Computed values

compound  symmetry  system  method  result
Ta2Cd4O9  P21/c  -  r²SCAN  magnetic moment per atom 0.00 μB/atom
Mo2W3N6  P63/mcm  -  r²SCAN  G 199 GPa; E 494 GPa
GaScTe3  Cmc21  -  r²SCAN  magnetic moment per atom 0.00 μB/atom
double perovskite TaAlSr2O6  Fm-3m  Na dopant on a Sr site  the study of a defect (r2SCAN, against HSE06's band edges, with one trapped carrier's self-interaction removed)  defect formation energy E_f (EF at midgap, most favorable chemical potentials) -0.40 eV